Compound; Case; Theory; Remark; Result
bare Ru(0001); "reaction HfCp(NMe2)3 → C11H22HfN3* + H* (by C-H scission; HfCp(NMe2)3 = (cyclopentadienyl)tris(dimethylamido)hafnium) at a full inhibitor layer of butyl(dimethylamino)dimethylsilane (bound by SiMe2(nBu)(NMe2) → SiC8H20N* + ½ H2; 1.9 per nm²), less one molecule per cell,, 1.57 nm² cell"; r2SCAN+rVV10; "not checked against measurements; an unconfirmed saddle; the inhibitors move aside, over an unknown barrier"; "ΔE_TS (vs. separated reactants) -1.45 eV; activation barrier relative to the adsorbed state 0.51 eV; TS energy on the inhibited surface relative to that on the uninhibited surface, each at its best site 1.61 eV"
amorphous Al2O3 with 7.2 OH/nm²; "MoO2Cl2 adsorbed on a full inhibitor layer of trimethoxy(phenyl)silane (bound by SiPh(OMe)3 + H* → SiC8H11O2* + CH4O; 1.8 per nm²), 1.11 nm² cell"; rev-vdW-DF2//r2SCAN+rVV10; "not checked against measurements; one patch of a glass that a learned potential made; the slab has a lower form"; energy change on adsorption of the intact molecule (negative if bound) -0.53 eV
amorphous Si3N4 with 4.3 NH2 and 4.3 NH per nm²; "reaction N-H* + Hf(NMe2)4 → N-Hf(NMe2)3* + HNMe2 (Hf(NMe2)4 = tetrakis(dimethylamido)hafnium) at a full inhibitor layer of 1,2-ethanedithiol (bound by ethanedithiol + NH2* → C2H5S2* + NH3; 3.4 per nm²), 1.16 nm² cell, gas at 10 Pa"; transition-state theory on ωB97M-V//r2SCAN+rVV10; "not checked against measurements; an unconfirmed saddle; its edge-sharing tetrahedra may be unusually reactive; one patch of a glass that a learned potential made; the reference layer relaxed to a lower form; the separated products may be too high; the slab has a lower form; with estimated vibrations"; "log10 of the net turnover frequency in s⁻¹ at 150 °C, neglecting competing reactions -20.1; log10 of the net turnover frequency in s⁻¹ at 250 °C, neglecting competing reactions -17.5; log10 of the net turnover frequency in s⁻¹ at 350 °C, neglecting competing reactions -15.8"
Cu (111), bare; "reaction C8H20NSi* → CH2* + C7H18NSi* at a full inhibitor layer of butyl(dimethylamino)dimethylsilane (bound by SiMe2(nBu)(NMe2) → SiC8H20N* + ½ H2; 1.3 per nm²), 1.48 nm² cell"; rev-vdW-DF2//r2SCAN+rVV10; "r2SCAN+rVV10 missed its lab check on layers' densities and losses; an unconfirmed saddle; other bonds change too; the saddle may be that of another motion"; E_a 1.56 eV